Simulation summary

* BaAl₄O₇ (space group No. 62): r2SCAN rms displacement at 298 K (Ba, a) 0.133 Å, rms displacement at 298 K (Ba, b) 0.115 Å, rms displacement at 298 K (Ba, c) 0.128 Å, rms displacement at 298 K (Al, a) 0.077 Å, rms displacement at 298 K (Al, b) 0.076 Å, rms displacement at 298 K (Al, c) 0.076 Å
* Ga₃AlN₄ (space group No. 6): r2SCAN band gap's slope at 300 K (by vibrations at a fixed lattice) -0.31 meV/K, band gap's zero point shift (by vibrations at a fixed lattice) -227 meV, band gap's shift at 300 K (by vibrations at a fixed lattice) -278 meV
* Sm₃WO₆(BO₃) (space group No. 173): r2SCAN strongest infrared line 1326 cm-1, strongest infrared line's intensity 2384 km/mol, total infrared intensity 13102 km/mol, highest polar longitudinal frequency 1362 cm-1
* TeO₃ (space group No. 182): r2SCAN (remark: signs depend on the cell's orientation) electrons' part of the Pockels coefficient (r41) 0.00 pm/V
* La₂N₂S (space group No. 15): HSE06+SOC undoped Seebeck coefficient (600 K) -66 μV/K, undoped Seebeck coefficient (900 K) -10 μV/K
* Sc₄Te₅S (space group No. 12): r2SCAN+rVV10 rms displacement at 298 K (S, a) 0.090 Å, rms displacement at 298 K (S, b) 0.095 Å, rms displacement at 298 K (S, c) 0.098 Å
* LuCu2O4 (space group I41/a): r2SCAN and HSE06 strongest infrared line 503 cm-1, strongest infrared line's intensity 1052 km/mol, total infrared intensity 3140 km/mol, highest polar longitudinal frequency 649 cm-1
* ZnTe (space group No. 186): r2SCAN+rVV10 and r2SCAN electron Frohlich coupling 0.238, electron polaron binding 6.1 meV, electron polaron mass 0.12 m_e, hole Frohlich coupling 0.497, hole polaron binding 13 meV, hole polaron mass 0.68 m_e
* KAuF₄ (space group No. 140): r2SCAN rms displacement at 298 K (K, c) 0.142 Å, rms displacement at 298 K (K, perpendicular to c) 0.142 Å, rms displacement at 298 K (Au, c) 0.127 Å, rms displacement at 298 K (Au, perpendicular to c) 0.122 Å, rms displacement at 298 K (F, c) 0.181 Å, rms displacement at 298 K (F, perpendicular to c) 0.173 Å
* YMoB₄ (space group No. 55): r2SCAN electron Frohlich coupling 0.079, electron polaron binding 2.5 meV, electron polaron mass 0.48 m_e, mean longitudinal polar phonon 31 meV
* CsHf₂Br₉ (space group No. 13): r2SCAN+rVV10 and r2SCAN strongest infrared line 221 cm-1, strongest infrared line's intensity 266 km/mol, total infrared intensity 1118 km/mol, highest polar longitudinal frequency 251 cm-1
* Ba4Te3Se (space group Pmmm), at 300 K: r2SCAN+rVV10 lattice thermal conductivity 4.4 W/(m K), isotopically pure lattice thermal conductivity 4.4 W/(m K), lattice thermal conductivity in 100 nm grains 3.1 W/(m K), lattice thermal diffusivity 4.4 mm²/s, isochoric heat capacity 0.99 MJ/(m³ K), heat capacity weighted anharmonic linewidth percent of frequency 1.3
* CuBSeS (space group No. 9), T/K = 600: r2SCAN frequency below which heat is carried (50%) 47 cm-1, frequency below which heat is carried (90%) 110 cm-1
* Y₂Se₃ (space group No. 70), T/K = 600: r2SCAN+rVV10 lattice thermal conductivity within one 100 nm grain (a) 1.4 W/(m K), lattice thermal conductivity within one 100 nm grain (b) 1.3 W/(m K), lattice thermal conductivity within one 100 nm grain (c) 1.4 W/(m K)
* Ca₅As₃F (space group No. 140), electrons in the conduction band: r2SCAN+SOC Seebeck coefficient at 900 K (doping 1e+18 per cm³) -682 μV/K, Seebeck coefficient at 900 K (doping 1e+19 per cm³) -488 μV/K, Seebeck coefficient at 900 K (doping 1e+20 per cm³) -293 μV/K, Seebeck coefficient at 900 K (doping 1e+21 per cm³) -119 μV/K
* 2H-NbSe₂ (space group No. 194): r2SCAN+rVV10 (remark: without LO-TO splitting) top optical phonon 300 cm⁻¹